Computed values

With HSE06 ΔSCF on r²SCAN+rVV10 geometries, we obtain for a surface Hf atom (bonded to 6 O, and to Cl of the adsorbate; 1.4 Å below the adsorbate-free surface's top heavy atom) beside intact adsorbed SiMeCl3 on non-crystalline HfO2 carrying 6.7 OH per nm² of surface (surface concentration Γ = 0.84 nm⁻²) (remark: its lab check passed, but had no case like this; one small patch, and a learned potential made the glass; its calibration, in a metal, may not carry over; at best metastable, as a reacted form is lower; a bond of the surface opens; less sure for a transition metal in a compound) a core-level Hf 4f7/2 binding energy (from the vacuum level of the adsorbate-free surface, calibrated to one measured line) of 21.26 eV.